First-principles data

compound, space group, functional, remark, result
Co₇Ti, P-6m2, PBEsol, doubtful, "speed of sound (shear waves, polycrystal) 3.283 km/s; Debye temperature derived from elastic moduli 495.5 K"
Ni3As2Te2, C2/m, r2SCAN, -, cell volume per atom 17.6 Å^3/atom
AuCa₂P, R3m, N12, doubtful, static k value 17.3
Sn₆CoLa, P4/mmm, r2SCAN, -, DOS within ~0.2 eV of E_F 0.876 states/eV per atom